Simulation summary

With HSE06 ΔSCF, we obtain for an O atom (bonded to 2 Si at 1.64 Å with an angle of 151°; 1.6 Å from the defect's centre; at the Si0.5Ge0.5/SiO2 interface at the channel's lower face) at a Si dangling bond (backed by one Ge, one O and one Si) (charge 0; spin moment 1 μB; 0.4 Å into the Si0.5Ge0.5 from the Si0.5Ge0.5/SiO2 interface at the channel's lower face) in a stack of HfO$_2$/SiO$_2$ bilayer on (001)-oriented Si$_{0.5}$Ge$_{0.5}$ epitaxially strained to the Si lattice (remark: atoms' shifts narrowly missed their lab check; one small model of the interface; the alloy is an ordered stand-in; the mean of any spin-split line) a core-level O 1s binding-energy shift (relative to the same atom without the defect) of -0.12 eV.

Calculations on the reaction HfH(NH2)Cl* → Hf(NH2)Cl* + H* on Hf/N-terminated HfN(100) with r²SCAN+rVV10//rev-vdW-DF2 (remark: this method puts whole depositions too far uphill) yield a reaction energy (each species adsorbed separately) of 0.30 eV.

With ωB97M-V/SMD//B3LYP-D4 with no outer waters, we obtain for the reaction [Ce(H$_2$O)$_8$]³⁺ + C$_6$H$_4$NO$_2$⁻ ⇌ [Ce(C$_6$H$_4$NO$_2$)(H$_2$O)$_7$]²⁺ + H$_2$O in aqueous solution (ligand, in any protonation state: picolinate) (remark: this method missed its lab check; the method's mean absolute error on like measurements is 9.3 log units) a log10 of the binding constant at 25 °C of 8.4 and a standard Gibbs energy of reaction at 25 °C of -48.2 kJ/mol.

With RPBE//rev-vdW-DF2, we obtain for MoO2Br2 adsorbed on Mo(321) precovered with 6.3 Br per nm² (1.11 nm² cell) (remark: the same calculation in rev-vdW-DF2 missed its lab check on clean surfaces; the layer rearranges into a higher form than its reference, and a lower one may exist; an adsorbed state may be short-lived; it may split as it lands) a change in adsorption energy from the clean surface (positive if weaker) of 3.58 eV.

With r²SCAN+rVV10, we obtain for layered hexagonal (held flat) AlN with Be on 16.7% of the cation sites and Ge on 16.7% of the cation sites (stress-free, one quasi-random Al32Be8Ge8N48 cell) (remark: the same calculation in HSE06 missed its lab check) a calculated band gap (counting any defect levels) of 2.21 eV.

With detailed balance with unit sticking on r²SCAN+rVV10//rev-vdW-DF2, we obtain for Al(N(CH$_3$)$_2$)2(Me-amd)/RhAl(110) (Al/Rh-terminated) (Me-amd: N,N'-dimethylacetamidinate) (remark: the same calculation in rev-vdW-DF2 missed its lab check on binding energies) a log10 of the desorption rate constant in s⁻¹ (300 °C) of -1.6 and a log10 of the desorption rate constant in s⁻¹ (400 °C) of 2.0.

With HISS, we obtain for O interstitial in amorphous In-Ga-Zn-O (In:Ga:Zn = 3:2:1) (remark: a learned potential made the glass; not checked against measurements, and a related check on crystals missed) a standard deviation over sites of the transition level (0/-2) of 0.21 eV and a standard deviation over sites of the transition level above valence band (0/-2) of 0.21 eV.

With transition-state theory on RPBE, we obtain for a single Fe adatom on NH-covered TiN(111) (θ_NH = 1 ML, occupying the next N layer's sites) (remark: the same calculation in r2SCAN+rVV10 missed its lab check on barriers; an idealized termination; the prefactor is assumed, and may be tenfold off) a rate per path of hopping in the easiest direction (25 °C) of 6.2e-06 s⁻¹, a rate per path of hopping in the easiest direction (100 °C) of 0.032 s⁻¹, a rate per path of hopping in the easiest direction (250 °C) of 600 s⁻¹ and a rate per path of hopping in the easiest direction (400 °C) of 150000 s⁻¹.